Calculated properties

1. W at the Σ5 (210)[001] symmetric tilt grain boundary in fcc Ir, one solute atom per 0.83 nm²: RPBE (remark: the same calculation in r2SCAN missed its lab check) segregation energy from a substitutional site in bulk Ir (negative if bound) (most stable site) -0.10 eV